Simulation summary

- rhombohedral InGaSeTe in R3m, -3% biaxial strain in the (0001) plane, other dimensions held: LDA theoretical bandgap 0.00 eV